Calculated properties

| Crystal | Case | Method | Remark | Result |
|---|---|---|---|---|
| silicon dangling bond back-bonded to three oxygen atoms near the interface of SiO2 with Si0.5Ge0.5(001) coherently strained to Si | 3.6 Å into the amorphous SiO2 from interface 2, total charge 0, reaction: Si-Cl + H2O → Si-OH + HCl | HISS + transition-state theory with a kT/h prefactor | one path at one site in one model; the reactants have a lower arrangement; not checked against measurements | log10 of the zero-point-energy-corrected forward reaction frequency in Hz (s⁻¹) at 125 °C -2.3; log10 of the zero-point-energy-corrected forward reaction frequency in Hz (s⁻¹) at 400 °C 4.1 |
| non-bridging O bonded to one Si near the a-SiO2/1L MoS2 interface | 1.6 Å into the amorphous SiO2 from interface 1, total charge 0, reaction: O-H + H′2 → O-H′ + HH′ | RPBE + transition-state theory with a kT/h prefactor | one path at one site in one model; the same calculation in HSE06 missed its lab check | log10 of the zero-point-energy-corrected forward reaction frequency in Hz (s⁻¹) at 125 °C -13.4; log10 of the zero-point-energy-corrected forward reaction frequency in Hz (s⁻¹) at 400 °C -2.4; log10 of the backward rate constant in s⁻¹, including ZPE correction, at 125 °C -13.4; log10 of the backward rate constant in s⁻¹, including ZPE correction, at 400 °C -2.4 |